According to ωB97X-D3(BJ), the protonolysis reaction Al(CH3)2Cl(g) + CH3SH(g) → Al(CH3S)(CH3)Cl(g) + CH4(g) has a r_Al–S (new bond in product 1) of 2.16 angstrom, a MBO of the newly formed Al–S bond in product 1 of 1.26, a charge on Al in the first product from Hirshfeld population analysis of 0.51 e, an interatomic distance R(H-C) of the newly created bond in the second product of 1.10 angstrom and a Mayer bond index for the H-C bond formed in the second product of 1.00.